1. MoCl2(ads) → MoCl(ads) + Cl(ads) on the Mo(321) surface: harmonic transition-state theory on optB88-vdW//rev-vdW-DF2 (remark: the same calculation in rev-vdW-DF2 missed its lab check on barriers) log10 of the forward rate constant in s⁻¹ (200 °C) 11.2, log10 of the forward rate constant in s⁻¹ (300 °C) 11.5, log10 of the forward rate constant in s⁻¹ (400 °C) 11.7, log10 of the backward rate constant in s⁻¹ (300 °C, per site at unit coverages) 8.3
2. non-crystalline SiO2 having 1.4 free OH groups per nm² of surface, one impact of a neutral 25 eV Ar atom, incident along the normal, on a line that passes 0.34 Å from O 0.6 Å below the top and 1.46 Å from Si 1.2 Å below the top, slab at 0 K, depths below the host's highest atom, negative above it: r2SCAN molecular dynamics (remark: the total energy wasn't well conserved; one trajectory, not a mean; a learned potential made the glass) kinetic energy of the projectile (at 1.2 fs) 25.01 eV, kinetic energy of the projectile (at 7.1 fs) 24.83 eV, kinetic energy of the projectile (at 13.1 fs) 22.91 eV, kinetic energy of the projectile (at 19.8 fs) 13.08 eV, kinetic energy of the projectile (at 21.3 fs) 10.43 eV, kinetic energy of the projectile (at 32 fs) 3.59 eV
3. CH3CH(CH3)OH(ads) → CH3CH(CH2)OH(ads) + H(ads) on the Rh(111) surface: rev-vdW-DF2 (remark: not checked against measurements) reaction energy (each species adsorbed separately) 0.00 eV
4. a-InGaO (In:Ga = 3:1), O atom (of a hydroxyl; neighbours In at 2.12 Å (which has 5 O), In at 2.28 Å (6 O), In at 2.30 Å (6 O); H at 0.987 Å; 0.99 Å from the defect) at interstitial H (charge +1; as a hydroxyl; nearest metals In at 2.4 Å, Ga at 2.7 Å, In at 2.7 Å, In at 2.8 Å and In at 2.9 Å): LAK on r2SCAN geometries (remark: such values missed their lab check; a learned potential made the glass) quadrupole coupling C_Q of ¹⁷O -4.79 MHz, field-gradient asymmetry η 0.23